DFT results

formula & system & theory & Hf-Cl distance (bond that the reaction breaks) [Å] & Hf-Cl Mayer bond order (bond that the reaction breaks) & H-N distance (bond that the reaction breaks) [Å] & H-N Mayer bond order (bond that the reaction breaks) & Hf-N distance (bond that the reaction forms) [Å] & Hf-N Mayer bond order (bond that the reaction forms) \\
\hline
pre-reaction complex of the gas-phase protolysis HfCl4 + (CH3)3CNH2 → Hf((CH3)3CNH)Cl3 + HCl & singlet & ωB97X-D3(BJ) & 2.36 & 1.04 & 1.02 & 0.95 & 2.42 & 0.38 \\